{"compound": "cubic Cr4WSc", "space_group": "No. 216", "method": "r²SCAN", "electrons per atom (filled shells, Sc 3d)": 1.9, "band centre from the Fermi level (filled shells, Sc 3d) [eV]": -2.02, "electrons per atom (filled shells, W 5d)": 4.9, "band centre from the Fermi level (filled shells, W 5d) [eV]": -2.31, "electrons per atom (filled shells, Cr 3d)": 5.2, "band centre from the Fermi level (filled shells, Cr 3d) [eV]": -2.03}
{"compound": "Sn2H3CPO3Cl2", "space_group": "P-1", "method": "r²SCAN+rVV10", "electrons per atom (filled shells, Cl 3p)": 5.5, "band centre from the valence band top (filled shells, Cl 3p) [eV]": -2.13}
{"compound": "monoclinic Rb6BrF5", "space_group": "No. 12", "method": "r²SCAN+rVV10", "electrons per atom (filled shells, Rb 4p)": 6.0, "band centre from the valence band top (filled shells, Rb 4p) [eV]": -8.16, "electrons per atom (filled shells, Br 4p)": 5.8, "band centre from the valence band top (filled shells, Br 4p) [eV]": -0.13, "electrons per atom (filled shells, F 2p)": 5.8, "band centre from the valence band top (filled shells, F 2p) [eV]": -0.94}
{"compound": "orthorhombic BiCu2O6As", "space_group": "No. 62", "method": "r²SCAN+U", "electrons per atom (filled shells, As 4s)": 0.5, "band centre from the valence band top (filled shells, As 4s) [eV]": -9.02, "electrons per atom (filled shells, As 4p)": 1.2, "band centre from the valence band top (filled shells, As 4p) [eV]": -5.21, "electrons per atom (filled shells, O 2p)": 5.0, "band centre from the valence band top (filled shells, O 2p) [eV]": -2.98}
{"compound": "tetragonal SnPt2Sc2", "space_group": "No. 127", "method": "r²SCAN", "electrons per atom (filled shells, Sn 5p)": 3.0, "band centre from the Fermi level (filled shells, Sn 5p) [eV]": -3.15}
{"compound": "triclinic Cu2BaSiSe3S", "space_group": "No. 1", "method": "r²SCAN+rVV10", "electrons per atom (filled shells, Ba 5p)": 6.0, "band centre from the valence band top (filled shells, Ba 5p) [eV]": -13.33, "electrons per atom (filled shells, Cu 3d)": 9.8, "band centre from the valence band top (filled shells, Cu 3d) [eV]": -2.00, "electrons per atom (filled shells, Si 3p)": 2.3, "electrons per atom (filled shells, Se 4p)": 4.8}
{"compound": "YMn2AlC", "space_group": "Cmcm", "method": "r²SCAN", "electrons per atom (filled shells, Y 4d)": 2.1, "electrons per atom (filled shells, Mn 3d)": 5.7, "band centre from the Fermi level (filled shells, Mn 3d) [eV]": -2.73, "electrons per atom (filled shells, Al 3p)": 2.5, "band centre from the Fermi level (filled shells, Al 3p) [eV]": -2.58, "electrons per atom (filled shells, C 2p)": 3.3}
{"compound": "tetragonal La4Si2Sb", "space_group": "No. 122", "method": "r²SCAN", "electrons per atom (filled shells, Sb 5s)": 1.5, "band centre from the Fermi level (filled shells, Sb 5s) [eV]": -9.31, "electrons per atom (filled shells, Sb 5p)": 3.6, "band centre from the Fermi level (filled shells, Sb 5p) [eV]": -2.57}
{"compound": "monoclinic PuGdBr6", "space_group": "No. 5", "method": "r²SCAN+rVV10", "electrons per atom (filled shells, Gd 5d)": 1.7, "electrons per atom (filled shells, Gd 4f)": 7.1, "band centre from the valence band top (filled shells, Gd 4f) [eV]": -5.17, "electrons per atom (filled shells, Pu 6d)": 1.9, "electrons per atom (filled shells, Pu 5f)": 5.3, "band centre from the valence band top (filled shells, Pu 5f) [eV]": -0.58}
{"compound": "Ba3Zr2S7", "space_group": "P42/mnm", "method": "r²SCAN+rVV10", "electrons per atom (filled shells, Ba 5p)": 6.0, "band centre from the valence band top (filled shells, Ba 5p) [eV]": -12.16, "electrons per atom (filled shells, Zr 4d)": 2.7, "electrons per atom (filled shells, S 3p)": 5.0, "band centre from the valence band top (filled shells, S 3p) [eV]": -1.86}
{"compound": "rhombohedral Pb5I2F8", "space_group": "No. 160", "method": "r²SCAN+rVV10", "electrons per atom (filled shells, F 2p)": 5.6, "band centre from the valence band top (filled shells, F 2p) [eV]": -3.49}
{"compound": "tetragonal GaCoHf4", "space_group": "No. 97", "method": "r²SCAN", "electrons per atom (filled shells, Ga 4p)": 2.6, "band centre from the Fermi level (filled shells, Ga 4p) [eV]": -2.68}
{"compound": "ScPd7P2", "space_group": "I4/mmm", "method": "r²SCAN", "electrons per atom (filled shells, Sc 3d)": 1.7, "band centre from the Fermi level (filled shells, Sc 3d) [eV]": -2.95, "electrons per atom (filled shells, Pd 4d)": 9.2, "band centre from the Fermi level (filled shells, Pd 4d) [eV]": -3.58, "electrons per atom (filled shells, P 3p)": 3.5, "band centre from the Fermi level (filled shells, P 3p) [eV]": -5.46}
{"compound": "tetragonal Ga2TeSe2", "space_group": "No. 109", "method": "r²SCAN+rVV10", "electrons per atom (filled shells, Ga 4s)": 1.1, "band centre from the valence band top (filled shells, Ga 4s) [eV]": -6.80, "electrons per atom (filled shells, Ga 4p)": 1.8, "electrons per atom (filled shells, Te 5s)": 1.7, "band centre from the valence band top (filled shells, Te 5s) [eV]": -10.21, "electrons per atom (filled shells, Te 5p)": 4.3}
{"compound": "NaCrSnS4", "space_group": "Pm", "method": "r²SCAN", "electrons per atom (filled shells, Cr 3d)": 4.6, "band centre from the valence band top (filled shells, Cr 3d) [eV]": -1.77, "electrons per atom (filled shells, Sn 5s)": 1.2, "band centre from the valence band top (filled shells, Sn 5s) [eV]": -7.75, "electrons per atom (filled shells, Sn 5p)": 2.0, "electrons per atom (filled shells, S 3p)": 4.7}
{"compound": "C15H13IN2OS", "space_group": "P-1", "method": "r²SCAN+rVV10", "electrons per atom (filled shells, N 2p)": 3.6, "band centre from the valence band top (filled shells, N 2p) [eV]": -6.56, "electrons per atom (filled shells, S 3p)": 4.3, "band centre from the valence band top (filled shells, S 3p) [eV]": -1.56, "electrons per atom (filled shells, I 5p)": 4.9, "band centre from the valence band top (filled shells, I 5p) [eV]": -1.70}
{"compound": "triclinic RbLiSeO3·2H2O", "space_group": "No. 1", "method": "r²SCAN", "electrons per atom (filled shells, O 2p)": 5.0, "band centre from the valence band top (filled shells, O 2p) [eV]": -2.86}
{"compound": "tetragonal AuPt4Sr2As3", "space_group": "No. 115", "method": "r²SCAN", "electrons per atom (filled shells, As 4p)": 3.7, "band centre from the Fermi level (filled shells, As 4p) [eV]": -4.35}
{"compound": "B3N3H12", "space_group": "Pbcm", "method": "r²SCAN+rVV10", "electrons per atom (filled shells, N 2p)": 4.1, "band centre from the valence band top (filled shells, N 2p) [eV]": -5.18, "electrons per atom (filled shells, H 1s)": 0.7, "band centre from the valence band top (filled shells, H 1s) [eV]": -3.22, "electrons per atom (filled shells, B 2p)": 2.1, "band centre from the valence band top (filled shells, B 2p) [eV]": -2.11}
{"compound": "Remeika phase Sn13Co4Pr3", "method": "r²SCAN", "electrons per atom (filled shells, Sn 5p)": 2.6, "band centre from the Fermi level (filled shells, Sn 5p) [eV]": -3.23}
{"compound": "orthorhombic Zn2FeLa5", "space_group": "No. 55", "method": "r²SCAN", "electrons per atom (filled shells, Zn 3d)": 9.9, "band centre from the Fermi level (filled shells, Zn 3d) [eV]": -7.07}
{"compound": "monoclinic Pb2TlCs2F7", "space_group": "No. 12", "method": "r²SCAN", "electrons per atom (filled shells, Cs 5p)": 5.9, "band centre from the valence band top (filled shells, Cs 5p) [eV]": -7.38, "electrons per atom (filled shells, Tl 6s)": 1.9, "band centre from the valence band top (filled shells, Tl 6s) [eV]": -3.74, "electrons per atom (filled shells, Tl 6p)": 0.4, "band centre from the valence band top (filled shells, Tl 6p) [eV]": -3.78}
{"compound": "La2IrPd3As4", "space_group": "P-4m2", "method": "r²SCAN", "electrons per atom (filled shells, La 5d)": 2.1, "band centre from the Fermi level (filled shells, La 5d) [eV]": -2.89, "electrons per atom (filled shells, La 4f)": 0.2, "band centre from the Fermi level (filled shells, La 4f) [eV]": -2.01, "electrons per atom (filled shells, Ir 5d)": 8.0, "band centre from the Fermi level (filled shells, Ir 5d) [eV]": -2.73}
{"compound": "BiCu3Co4O12", "space_group": "Im-3", "method": "r²SCAN+U", "electrons per atom (filled shells, Co 3d)": 7.1, "band centre from the valence band top (filled shells, Co 3d) [eV]": -2.98, "electrons per atom (filled shells, O 2p)": 5.0, "band centre from the valence band top (filled shells, O 2p) [eV]": -3.57}
{"compound": "Heusler InAg2Y", "method": "r²SCAN", "electrons per atom (filled shells, In 5p)": 2.7, "band centre from the Fermi level (filled shells, In 5p) [eV]": -2.45}
{"compound": "RbTl2CrCl6", "space_group": "P21/c", "method": "r²SCAN+U+rVV10", "electrons per atom (filled shells, Rb 4p)": 6.0, "band centre from the valence band top (filled shells, Rb 4p) [eV]": -9.33, "electrons per atom (filled shells, Tl 6s)": 1.9, "band centre from the valence band top (filled shells, Tl 6s) [eV]": -3.00, "electrons per atom (filled shells, Tl 6p)": 0.8, "electrons per atom (filled shells, Cr 3d)": 4.4}
{"compound": "tetragonal Pd2GdGe2", "space_group": "No. 139", "method": "r²SCAN", "electrons per atom (filled shells, Gd 5d)": 2.0, "band centre from the Fermi level (filled shells, Gd 5d) [eV]": -2.52, "electrons per atom (filled shells, Gd 4f)": 7.0, "band centre from the Fermi level (filled shells, Gd 4f) [eV]": -5.69, "electrons per atom (filled shells, Pd 4d)": 9.3, "band centre from the Fermi level (filled shells, Pd 4d) [eV]": -3.54}
{"compound": "orthorhombic ZnIr6Sc5", "space_group": "No. 71", "method": "r²SCAN", "electrons per atom (filled shells, Sc 3d)": 1.9, "band centre from the Fermi level (filled shells, Sc 3d) [eV]": -2.79, "electrons per atom (filled shells, Ir 5d)": 8.1, "band centre from the Fermi level (filled shells, Ir 5d) [eV]": -2.76, "electrons per atom (filled shells, Zn 3d)": 10, "band centre from the Fermi level (filled shells, Zn 3d) [eV]": -6.90}
{"compound": "trigonal YBa3Sb2O9", "space_group": "No. 164", "method": "r²SCAN", "electrons per atom (filled shells, Ba 5p)": 5.9, "band centre from the Fermi level (filled shells, Ba 5p) [eV]": -13.83, "electrons per atom (filled shells, Y 4d)": 1.3, "band centre from the Fermi level (filled shells, Y 4d) [eV]": -5.45, "electrons per atom (filled shells, Sb 5s)": 0.9, "band centre from the Fermi level (filled shells, Sb 5s) [eV]": -9.27}
{"compound": "Ba2HfIrO6", "space_group": "R-3m", "method": "r²SCAN", "electrons per atom (filled shells, Ba 5p)": 5.9, "band centre from the Fermi level (filled shells, Ba 5p) [eV]": -12.35, "electrons per atom (filled shells, Hf 5d)": 1.8, "band centre from the Fermi level (filled shells, Hf 5d) [eV]": -4.56, "electrons per atom (filled shells, Ir 5d)": 6.7, "band centre from the Fermi level (filled shells, Ir 5d) [eV]": -3.68}
{"compound": "triclinic Ti3Fe5O12", "space_group": "No. 1", "method": "r²SCAN+U", "electrons per atom (filled shells, Fe 3d)": 6.0, "band centre from the valence band top (filled shells, Fe 3d) [eV]": -4.89, "electrons per atom (filled shells, Ti 3d)": 1.9, "band centre from the valence band top (filled shells, Ti 3d) [eV]": -4.97, "electrons per atom (filled shells, O 2p)": 5.1, "band centre from the valence band top (filled shells, O 2p) [eV]": -4.36}
{"compound": "La4IrTe2S", "space_group": "P2/m", "method": "r²SCAN+rVV10", "electrons per atom (filled shells, Te 5s)": 1.6, "band centre from the Fermi level (filled shells, Te 5s) [eV]": -11.70, "electrons per atom (filled shells, Te 5p)": 4.4, "band centre from the Fermi level (filled shells, Te 5p) [eV]": -3.38, "electrons per atom (filled shells, S 3p)": 4.6, "band centre from the Fermi level (filled shells, S 3p) [eV]": -4.41}